Calculated properties

1. BaNb2O6 in P63/m: r2SCAN meta-GGA net spin moment 0.00 μB per atom
2. trigonal TeSe$_{2}$ in P-3m1, No. 164: rev-vdW-DF2 net spin moment 0.00 μB per atom
3. NaYOsH6 in F-43m: r2SCAN meta-GGA net spin moment 0.00 μB per atom
4. tetragonal VNaAs in P4/nmm, No. 129: r2SCAN meta-GGA net spin moment 0.00 μB per atom
5. tetragonal Y$_{2}$CaS$_{2}$F$_{4}$ in I4/mmm, No. 139: r2SCAN meta-GGA net spin moment 0.00 μB per atom
6. glaserite-type V₂TmK₃O₈: r2SCAN meta-GGA (remark: 4f moments left out) net spin moment 0.00 μB per atom
7. cubic Pd$_{2}$Li in Fd-3m, No. 227: DFT (PBEsol) net spin moment 0.00 μB per atom
8. tetragonal GaTlSe$_{2}$ in I-4m2, No. 119: HSEsol net spin moment 0.00 μB per atom
9. orthorhombic AgKBr$_{2}$ in Cmcm, No. 63: HSEsol net spin moment 0.00 μB per atom
10. orthorhombic CuSiO$_{2}$F$_{2}$ in Imma, No. 74: r2SCAN+rVV10 net spin moment 0.00 μB per atom
11. CuSi2P3 in Imm2: DFT (PBE) net spin moment 0.00 μB per atom
12. CaZrO3 in R-3: HSE06 hybrid DFT net spin moment 0.00 μB per atom